Calculated properties

Q: What does MACE-MPA-0 (machine-learned potential) give for AgBi3O6 [P2/m] (remark: without LO-TO splitting)?
A: The top zone-centre optical mode is 522 cm^-1.

Q: What does DFT (PBEsol) give for cubic KNaPRb [F-43m, #216] (remark: without LO-TO splitting)?
A: The top zone-centre optical mode is 154 cm^-1.

Q: What does optB88-vdW give for LaCuS2 [P3m1] (remark: without LO-TO splitting)?
A: The top zone-centre optical mode is 316 cm^-1.

Task: estimate the DFT (PBEsol) result for orthorhombic CdHgTe$_2$ [Pmn2$_1$, #31] (at 1 GPa) (remark: without LO-TO splitting).
Answer: top zone-centre optical mode 155 cm^-1

Task: estimate the optB88-vdW result for rhombohedral Pt$_3$S$_5$Se [R3, #146] (remark: without LO-TO splitting).
Answer: top zone-centre optical mode 334 cm^-1

Task: estimate the BLYP+D3(BJ) result for CClF3 [Cmc21] (at 2 GPa) (remark: without LO-TO splitting).
Answer: top zone-centre optical mode 1078 cm^-1

Q: What does DFT (PBEsol) give for α-zinc pyrovanadate [C2/c, #15] (remark: without LO-TO splitting)?
A: The top zone-centre optical mode is 964 cm^-1.

Q: What does DFT (PBEsol) give for Y2NiAg [Amm2] (+6.75% shear strain between [001] and [100]) (remark: without LO-TO splitting)?
A: The top zone-centre optical mode is 191 cm^-1.